Calculated properties

compound & method & remark & result \\
\hline
single Bi adatom at an A step (with a square microfacet) of Rh(111) & transition-state theory on PBEsol & the same calculation in r2SCAN+rVV10 missed its lab check on barriers; the prefactor is assumed, and may be tenfold off & step-down rate per path via exchange with a step-edge atom at 25 °C 0.021 s⁻¹; step-down rate per path via exchange with a step-edge atom at 100 °C 12 s⁻¹; step-down rate per path via exchange with a step-edge atom at 250 °C 18000 s⁻¹; step-down rate per path via exchange with a step-edge atom at 400 °C 1e+06 s⁻¹ \\
single In adatom at an A step (with a square microfacet) of Au(111) & transition-state theory on r2SCAN+rVV10 & this method missed its lab check on barriers; the prefactor is assumed, and may be tenfold off; only a scale, as the barrier is under 3 kT & step-down rate per path via exchange with a step-edge atom at 250 °C 1.1e+11 s⁻¹; step-down rate per path via exchange with a step-edge atom at 400 °C 1.7e+11 s⁻¹ \\